DFT results

1. orthorhombic AgNi2Sn [Ama2], at 4 GPa: SevenNet-l3i5 (machine-learned potential) V/N 14.6 A^3/atom
2. monoclinic Mg3Ni4Sr2Zn3 [P2/m]: PET-OMat-S (machine-learned potential) V/N 18.7 A^3/atom